Calculated properties

Crystal & Space group & Case & Method & Remark & Result \\
\hline
monoclinic HfO$_2$ & P2$_1$/c & N$_{i}$-Nb$_{Hf}$ complex, q = +2, point group C1 & RPBE at r2SCAN's lattice & - & ⟨d(N–O)⟩ over 2 O neighbors of the defect N 1.472 Å \\
bixbyite In$_2$O$_3$ & - & V$_{In}$-N$_{O}$ complex, q = +2, point group C1 & PBEsol at r2SCAN's lattice & the defect has a further local mode, which wasn't calculated & ⟨d(N–O)⟩ over 2 O neighbors of the defect N 1.262 Å \\
monoclinic ZrO$_2$ & P2$_1$/c & N$_{O}$ center, net charge +4, oxygen site of coordination number 3, defect symmetry C1 & DFT (r2SCAN) & - & ⟨d(N–O)⟩ over 2 O neighbors of the defect N 1.362 Å; net spin magnetic moment 1 μ_B \\